Computed values

| Crystal | Symmetry | System | Method | Remark | Result |
|---|---|---|---|---|---|
| MgZnGa2Al2O8 | Imm2 | biaxial ε∥ = -1.5%, (001) plane | SevenNet-l3i5 (machine-learned potential) | - | elastic strain energy 3.257 meV/atom; avg. in-plane stress (+ = tension) -3.447 GPa |
| KSbI4 | C2/m | +1.5% (100) biaxial strain, out-of-plane dimension fixed | rev-vdW-DF2 | - | elastic strain energy 1.586 meV/atom; avg. in-plane stress (+ = tension) 0.395 GPa |
| LiAs3O8 | C2/m | +3% biaxial strain in the (001) plane | DFT-r2SCAN | doubtful: two programs disagree under PBEsol | elastic strain energy 15.11 meV/atom |
| NbVReMoB4 | Amm2 | -0.5% biaxial strain in the (100) plane | PET-OMAD-S (machine-learned potential) | - | elastic strain energy 0.790 meV/atom; avg. in-plane stress (+ = tension) -2.521 GPa |